First-principles data

PdCoSi2 (space group P4/mmm); MACE-MPA-0 (machine-learned potential) (remark: doubtful: it relaxed to a cell whose proportions differ from the given one's by over 8%); average volume per atom 12 Å³/atom
Ta2Nb3N5 (space group P-6m2, #187); r²SCAN (remark: doubtful); near-Fermi-level density of states (DOS, window half-width ≈ 0.2 eV) 0.052 states/eV per atom
VPO5 (vanadium oxyphosphate) (space group C2/m, #12); GLLB-SC; computed bandgap energy 3.3 eV
SnSiGe2 (space group P-4m2, #115), +2% (001) biaxial strain, out-of-plane dimension fixed; GFN1-xTB (tight binding); strain energy 9.514 meV per atom; average in-plane stress (tensile positive) 2.874 GPa
Ba2SnTiO6 (space group Amm2, #38), +3% [010] uniaxial strain; rigid-ion Morse (force field) (remark: doubtful); strain energy 8.431 meV per atom; uniaxial tensile stress (negative in compression) 6.571 GPa
Li4PCl (space group R-3m); MACE-MPA-0 (machine-learned potential); average volume per atom 19 Å³/atom
Mn5Fe5B4Si2 (space group Cm, #8); PBEsol; ΔH_f -0.4 eV/atom
LuInTa2O8 (space group P2, #3), +1.5% biaxial strain parallel to (001); LDA; average volume per atom 12 Å³/atom